Computed values

Calculations on BaZnAsF (space group P4/nmm) (start: HSE06) with derived from G0W0@HSE06 yield an E_g(G0W0) − E_g(HSE06) of 0.56 eV.
With r2SCAN meta-GGA, we obtain for rhombohedral GdYTi3N5 (space group R3m) a formation energy of -1.79 eV per atom.